{"formula": "GaHgRhIr", "sg": "F-43m, #216", "xc": "PET-OMAD-S (machine-learned potential)", "formation energy [eV per atom]": -0.07}
{"formula": "ScFeF6", "sg": "R-3, #148", "xc": "r2SCAN", "formation energy [eV per atom]": -3.43}
{"formula": "Mn2AsPSe8", "sg": "P-1, #2", "xc": "r2SCAN", "remark": "doubtful: it includes the strain energy of another functional's geometry", "formation energy [eV per atom]": -0.33}
{"formula": "Sn2Pb3S3Se2", "sg": "R3m, #160", "xc": "HSE06", "formation energy [eV per atom]": -0.49}
{"formula": "Ga3Y6In2Si", "sg": "I4mm, #107", "xc": "TM", "formation energy [eV per atom]": -0.61}
{"formula": "YSc2", "sg": "I4/mmm, #139", "xc": "PBEsol", "formation energy [eV per atom]": 0.06}
{"formula": "In2B2PSb3", "sg": "R3m, #160", "xc": "LDA", "formation energy [eV per atom]": 0.27}
{"formula": "K2AuLiS2", "sg": "C2/m", "xc": "HSE06", "remark": "doubtful: it includes the strain energy of another functional's geometry", "formation energy [eV per atom]": -1.00}
{"formula": "RuHf2", "sg": "P-3m1, #164", "xc": "HSE06", "formation energy [eV per atom]": -0.36}
{"formula": "NbAlO4", "sg": "P21212, #18", "xc": "LDA", "formation energy [eV per atom]": -3.09}
{"formula": "Pt2B", "sg": "Pnnm, #58", "xc": "MS-B86bl", "formation energy [eV per atom]": -0.22}
{"formula": "AuZr4Ge", "sg": "I422, #97", "xc": "r2SCAN", "formation energy [eV per atom]": -0.57}
{"formula": "Zr2SSe2Te", "sg": "Pm, #6", "xc": "rVV10", "formation energy [eV per atom]": -1.28}
{"formula": "Pt2SiGe2", "sg": "Cm, #8", "xc": "BEEF-vdW", "formation energy [eV per atom]": -0.21}
{"formula": "Ga2ZnCa", "sg": "R-3m, #166", "xc": "r2SCAN-L", "formation energy [eV per atom]": -0.35}
{"formula": "CuCdSi", "sg": "F-43m, #216", "xc": "r2SCAN", "formation energy [eV per atom]": 0.26}
{"formula": "Ga5AlP4Bi2", "sg": "Pmm2, #25", "xc": "PET-OMat-S (machine-learned potential)", "formation energy [eV per atom]": -0.21}
{"formula": "Ge4Sn2SiC", "sg": "Pm, #6", "xc": "MS-B86bl", "remark": "doubtful: it includes the strain energy of another functional's geometry", "formation energy [eV per atom]": 0.42}
{"formula": "ThLi2GeSe3S", "sg": "Pm, #6", "xc": "PBEsol", "formation energy [eV per atom]": -1.20}
{"formula": "Cu2ScMg", "sg": "Fm-3m, #225", "xc": "PBEsol", "formation energy [eV per atom]": -0.20}
{"formula": "AuNi2CuN", "sg": "P4/mmm, #123", "xc": "PBEsol", "formation energy [eV per atom]": -0.05}
{"formula": "AgRbCl2", "sg": "P4/nmm, #129", "xc": "r2SCAN", "formation energy [eV per atom]": -1.42}
{"formula": "Au5Mo", "sg": "Cmmm, #65", "xc": "r2SCAN", "remark": "not the ground state", "formation energy [eV per atom]": 0.23}
{"formula": "Ge3S5Te", "sg": "P31m, #157", "xc": "vdW-DF3-opt1", "formation energy [eV per atom]": -0.24}